PBEsol+D3 gives the (11-20) surface of Ga2NP (P3m1, No. 156) (film 7.1 angstroms in thickness) (remark: doubtful: it includes the strain energy of another functional's geometry) an E_surf of 0.67 J/m2. PET-OMat-S (machine-learned potential) gives a neutral silicon antisite on the carbon site (Si_C) (site 2 of 5) in ordered Sn0.2Si0.8C (P3m1, No. 156) (40-atom supercell, referenced to the pure elements) a formation energy of 3.31 eV.